Computed values

Task: estimate the LAK on r²SCAN geometries result for an O atom (bonded to 1 In and 2 Zn; 3.83 Å from the defect) at an O vacancy holding one H (charge +1; as H on metal; the missing O was bonded to 1 In, 1 Ga and 2 Zn; nearest metals Zn at 1.7 Å, Zn at 1.9 Å, Ga at 2.2 Å, In at 2.5 Å and Zn at 3.1 Å) in low-density amorphous structure of InGaZnO4 at 4.75 grams per cubic centimetre (remark: such values missed their lab check; a learned potential made the glass).
Answer: ¹⁷O C_Q -3.42 MHz